Simulation summary

When an Y_Al-Zr_Al pair in AlN (charge 0, spin 1/2, about Cs symmetry, nucleus: Y with 5 N at 2.16 to 2.93 Å, part of the defect, 3.15 Å from the atom with the most spin) is calculated with HSE06 (remark: hardly checked against measurements for such a metal; the isotropic part lacks core polarization), the ⁸⁹Y principal hyperfine coupling constant (smallest in magnitude) is -2.61 MHz, the yttrium-89 principal hyperfine coupling of intermediate magnitude is 3.41 MHz and the largest-magnitude principal value of the ⁸⁹Y hyperfine tensor is 5.96 MHz. When Sb on Y's site in cubic Y2O3 (Ia-3) (charge +1, spin 1/2, on the Y site with 6 O at a mean 2.28 Å, about C3 symmetry, nucleus: Y with 6 O at 2.23 to 2.40 Å, 3.52 Å from the atom with the most spin, mean of 3 alike) is calculated with HSE06 (remark: this charge is never the stable one; the isotropic part lacks core polarization), the ⁸⁹Y principal hyperfine coupling constant (smallest in magnitude) is -1.67 MHz, the yttrium-89 principal hyperfine coupling of intermediate magnitude is -1.79 MHz and the largest-magnitude principal value of the ⁸⁹Y hyperfine tensor is -2.21 MHz.